Simulation summary

With PET-OMAD-S (machine-learned potential), we obtain for In5Al3N4As4 in R3m a formation enthalpy of -0.09 eV per atom.

With RPA@r2SCAN, we obtain for GaTaO4 in Cmmm a formation enthalpy of -2.63 eV per atom.

Calculations on CaTiP2O8 in No. 12 (+3.6% equibiaxial strain in (100), other strain components zero) with r2SCAN yield a computed band gap Eg of 2.65 eV.

With PBEsol, we obtain for UAgSb2 in No. 129 an elastic stiffness c13 of 60.62 GPa, an elastic stiffness c33 of 111.4 GPa, an elastic stiffness c44 of 48.68 GPa, a largest atomic spin magnetic moment of 2.219 μB, a Poisson's ratio (Voigt–Reuss–Hill average) of 0.293 and a longitudinal sound speed in the polycrystalline material of 3.673 km/s.